DFT results

Crystal; Case; Method; Remark; Result
amorphous SiO2 with 1.4 free OH per nm²; "etch step (*O)2SiF2 + HF(g) + HF(g) → (*O)SiF3 + *OH + HF(g) (HF breaking the Si-O back bond, with a second HF as the proton's relay; once the site has reacted with 1 HF), at the Si that starts bonded to F at 1.58, F at 1.58, O at 1.59 and O at 1.61 Å, whose 1.59 Å bond breaks, 1.45 nm² cell"; rev-vdW-DF2//r2SCAN+rVV10; "not checked against measurements; one patch of a glass that a learned potential made; one site of one small amorphous model; the surface is metastable, as it has a lower form"; total adsorption energy of the two co-adsorbed reactants (negative for exothermic adsorption) -0.93 eV
a-HfO₂ with OH coverage of 6.7 nm⁻²; F atom (bonded to Ti, and to Hf of the surface) of intact adsorbed TiF4, adsorbate coverage of 0.84 per nm²; HSE06 ΔSCF on r2SCAN+rVV10 geometries; "its lab check passed, but had no case like this; one small patch, and a learned potential made the glass; partly dissociated, with a bond stretched by over 18%; a bond of the surface opens"; F 1s binding energy (referenced to the vacuum level of the adsorbate-free surface, calibrated to one measured line) 689.78 eV